Calculated properties

At the rev-vdW-DF2 level, Al substituting for Ge (site 5 of 8) in Sn3Ge8Si (space group Pmm2) (1 in 16) shows a theoretical ε(lowest unoccupied) − ε(highest occupied) of 0.000 eV.
At the RS-DDH level, Zn substituting for Ni in O1-NiO2 (space group P-3m1) (5.56% Zn) shows a theoretical ε(lowest unoccupied) − ε(highest occupied) of 0.981 eV, a total magnetic moment per cell of 2 Bohr magnetons and a maximum site-projected spin moment of 0.307 Bohr magnetons.
At the B3LYP level, ordered Cd0.25Hg0.75Se (space group #121) (remark: doubtful) shows a theoretical ε(lowest unoccupied) − ε(highest occupied) of 0.191 eV and a theoretical largest gap near EF of 0.799 eV.
According to r²SCAN+rVV10, Pb at the Ti position in titanium vanadium oxide (Ti2VO5) (space group #15) (1 in 8) has a theoretical ε(lowest unoccupied) − ε(highest occupied) of 0.130 eV.
According to HSE06+D3(BJ), a neutral As-on-S antisite in As2SSe2 (space group #166) (35-atom cell) has a theoretical ε(lowest unoccupied) − ε(highest occupied) of 0.000 eV.
According to DD-PBE0, Si substituting for Se (site 1 of 3) in Ag3PSe4 (space group Pmn21) (12.5% Si) has a theoretical ε(lowest unoccupied) − ε(highest occupied) of 0.000 eV.
According to HSE06, In substituting for Mg in CaMgGa2 (space group Fm-3m) (1 in 8) has a theoretical ε(lowest unoccupied) − ε(highest occupied) of 0.000 eV.
At the HSE06 level, N substituting for Se (site 4 of 4) in Pb5Sn2Se7 (space group C2/m) (1 in 14) shows a theoretical ε(lowest unoccupied) − ε(highest occupied) of 0.000 eV.
At the GGA-PBEsol level, substitutional Ag (site 1 of 3) in open-framework Si (Si24) (4.17% Ag) shows a theoretical ε(lowest unoccupied) − ε(highest occupied) of 0.000 eV.
According to HSEsol, Ba5Pd2Sn (space group Fmmm) (remark: doubtful) has a theoretical ε(lowest unoccupied) − ε(highest occupied) of 0.073 eV.
At the optB88-vdW level, a neutral Te vacancy defect (4-fold site) in ruthenium telluride (Ru3Te8) (space group #148) (33-atom cell) shows a theoretical ε(lowest unoccupied) − ε(highest occupied) of 0.000 eV.
At the HSE06 level, a neutral interstitial Cu atom in Al4In2P5Sb (space group #156) (36-atom cell) (remark: doubtful) shows a theoretical ε(lowest unoccupied) − ε(highest occupied) of 0.147 eV and a total magnetic moment per cell of 1 Bohr magnetons.
At the LDA level, a neutral Ga vacancy (site 1 of 3) in InGa3P3As (space group R3m) (32-atom cell) shows a theoretical ε(lowest unoccupied) − ε(highest occupied) of 0.000 eV.
At the HLE16 level, Ru at the Hf position in GeHfO4 (space group #88) (25% Ru) shows a theoretical ε(lowest unoccupied) − ε(highest occupied) of 0.472 eV.
At the r²SCAN level, a neutral Sn-on-Si antisite (site 3 of 13) in ordered Sn0.1875Si0.8125 (space group #8) (48-atom cell) shows a theoretical ε(lowest unoccupied) − ε(highest occupied) of 0.106 eV.
At the rVV10 level, O at the N position (site 1 of 2) in Al4N3P (space group #36) (1 in 18) shows a theoretical ε(lowest unoccupied) − ε(highest occupied) of 0.440 eV.
At the MVS level, a neutral Br-on-Pb antisite in BaBr2HgO2Pb (space group #8) (28-atom cell) shows a theoretical ε(lowest unoccupied) − ε(highest occupied) of 0.652 eV.
At the r²SCAN level, Sr at the La position in double perovskite GeLa2MgO6 (1 in 6) shows a theoretical ε(lowest unoccupied) − ε(highest occupied) of 0.000 eV.
At the LDA level, a neutral Te vacancy defect (site 2 of 3) in Mo2S5Te3W2 (space group #6) (24-atom cell) shows a theoretical ε(lowest unoccupied) − ε(highest occupied) of 0.000 eV.
According to r²SCAN+rVV10, a neutral Ti-on-Ni antisite in Ti3Ni4Si4 (space group C2/m) (33-atom cell) has a theoretical ε(lowest unoccupied) − ε(highest occupied) of 0.000 eV.
According to LDA, Pb at the Bi position in trirutile Bi2MgO6 (6.25% Pb) has a theoretical ε(lowest unoccupied) − ε(highest occupied) of 0.000 eV.
According to r²SCAN0, F at the O position in BaH4O4P2 (space group #68) (1 in 16) has a theoretical ε(lowest unoccupied) − ε(highest occupied) of 4.123 eV, a total magnetic moment per cell of 1 Bohr magnetons and a maximum site-projected spin moment of 0.156 Bohr magnetons.
At the N12 level, Si at the As position (site 2 of 2) in ordered InAs0.75Sb0.25 (space group #121) (1 in 12) shows a theoretical ε(lowest unoccupied) − ε(highest occupied) of 0.000 eV.
According to r²SCAN+SOC, Pb substituting for Ga (site 2 of 3) in InGa2As3 (space group Pmm2) (1 in 8) has a theoretical ε(lowest unoccupied) − ε(highest occupied) of 0.000 eV.
According to rVV10, a neutral Te vacancy defect (site 6 of 8) in BiSb3Sn2Te8 (space group #8) (42-atom cell) has a theoretical ε(lowest unoccupied) − ε(highest occupied) of 0.186 eV.
According to PBE0, Eu at the Gd position (site 2 of 3) in monoclinic Gd2O3 (1 in 12) has a theoretical ε(lowest unoccupied) − ε(highest occupied) of 4.180 eV, a total magnetic moment per cell of 83 Bohr magnetons and a maximum site-projected spin moment of 6.926 Bohr magnetons.
According to LDA, Hg at the In position (site 2 of 2) in ordered In0.5Ga0.5Sb (space group #31) (1 in 8) has a theoretical ε(lowest unoccupied) − ε(highest occupied) of 0.000 eV.
According to PBEsol+D3(BJ), the neutral S self-interstitial in In8SSe3Te4 (space group #156) (48-atom cell) has a theoretical ε(lowest unoccupied) − ε(highest occupied) of 0.000 eV.
According to LDA, a neutral P vacancy defect (site 5 of 7) in Al2Ga6P7Sb (space group #1) (32-atom cell) has a theoretical ε(lowest unoccupied) − ε(highest occupied) of 0.000 eV.
At the HSE06 level, a neutral H vacancy defect (site 2 of 4) in FH4MnO5P (space group #2) (24-atom cell) shows a theoretical ε(lowest unoccupied) − ε(highest occupied) of 2.485 eV, a total magnetic moment per cell of 9 Bohr magnetons and a maximum site-projected spin moment of 4.439 Bohr magnetons.
According to r²SCAN, a neutral As-on-Ga antisite (site 2 of 3) in AsGa3In3P5 (space group #6) (24-atom cell) has a theoretical ε(lowest unoccupied) − ε(highest occupied) of 0.044 eV.
At the LC-ωPBE level, Ge at the P position in BaO8P2Th (space group #15) (1 in 8) shows a theoretical ε(lowest unoccupied) − ε(highest occupied) of 8.012 eV, a total magnetic moment per cell of 1 Bohr magnetons and a maximum site-projected spin moment of 0.687 Bohr magnetons.